TiCp(NH)Cl adsorbed on N/Ti-terminated TiN(100) | rev-vdW-DF2 | shortest Ti-N distance (adsorbate Ti, surface N) 2.04 angstrom | shortest adsorbate-surface Ti-Ti bond length 2.83 angstrom | shortest Cl-Ti distance (adsorbate Cl, surface Ti) 2.52 angstrom | shortest N-Ti distance (adsorbate N, surface Ti) 2.02 angstrom | longest Ti-C bond length in the adsorbate 2.42 angstrom | maximum C-C bond length within the adsorbate 1.44 angstrom